formula & symmetry & method & bulk modulus [GPa] \\
\hline
FrAlPo2 & C2/c & PBEsol & 12 \\
orthorhombic La₃Pt₃InSn₂ & Amm2, No. 38 & MACE-MPA-0 (machine-learned potential) & 85 \\
monoclinic NbW₃S₈ & Pm, No. 6 & rVV10 & 59 \\
tetragonal TaNb₃Sn₈ & P422, No. 89 & HSE06 & 110 \\
hexagonal Al₆Sb₅As & P6̄2m, No. 189 & r2SCAN & 69 \\
monoclinic CuI₂Br & P2₁/m, No. 11 & r2SCAN & 15 \\
Mg2ZrIr3 & Cmmm & PBEsol & 176 \\
orthorhombic Co₃IrAl₂Ga₂ & Pmmm, No. 47 & PET-OMat-S (machine-learned potential) & 183 \\
monoclinic Cu₂ZnIn₂Se₄S & Cm, No. 8 & PBEsol & 65 \\
cubic SrCaGa₄ & F4̄3m, No. 216 & PBEsol & 51 \\
orthorhombic Mo₂Co₃RhCu₂ & C222, No. 21 & r2SCAN & 258 \\
triclinic Re₂SSeTe₂ & P1̄, No. 2 & rVV10 & 50 \\
cubic PtS & Fm3̄m, No. 225 & r2SCAN & 168 \\
orthorhombic IrCo₅Al₆ & Cmmm, No. 65 & PBEsol & 202 \\
rhombohedral Cs₅AuAsP & R3m, No. 160 & HSE06 & 17 \\
orthorhombic In₃Al₂P₄As & Imm2, No. 44 & PBEsol & 72 \\
orthorhombic Ag₂Cu₃Al₈ & Cmmm, No. 65 & PBEsol & 104 \\
BaCa3O4 & Pm-3m & rigid-ion Morse (force field) & 88 \\
tetragonal BaMgAu₂Ga & I4̄m2, No. 119 & PBEsol & 61 \\
tetragonal BaCa₃Se₄ & P4/mmm, No. 123 & MACE-MPA-0 (machine-learned potential) & 43 \\
monoclinic MgCd₄Zn₃S₈ & Cm, No. 8 & SevenNet-l3i5 (machine-learned potential) & 58 \\
hexagonal Ir₃Co₁₁ & P6̄m2, No. 187 & MACE-MPA-0 (machine-learned potential) & 241 \\
tetragonal TaTi₅Fe₂ & P4̄m2, No. 115 & EAM (force field) & 135 \\
triclinic Ag₆BiSbS₄Se₄ & P1, No. 1 & PET-MAD-S 1.6 (machine-learned potential) & 26 \\